Simulation summary

We ran r2SCAN ΔSCF on an O atom (neighbours Zn at 1.94 Å (which has 4 O), In at 2.04 Å (5 O), In at 2.20 Å (3 O); 3.68 Å from the defect) at an O vacancy holding one H (charge -1; as H on metal; the missing O was bonded to 2 In and 1 Ga; nearest metals Ga at 1.7 Å, In at 1.9 Å, Ga at 3.3 Å, Zn at 3.6 Å and In at 3.7 Å) in amorphous InGaZnO4 of low density (4.75 g/cm³) (remark: not checked against measurements; a learned potential made the glass; it may ionize in a larger cell; metals trap two of the electrons, and in HSE06 such forms are almost never as stable as charge +1; without the cell's charged background, about 0.2 eV higher per unit of positive charge) and found that its ΔE_B(O 1s) with respect to the pristine-film O average is -1.35 eV.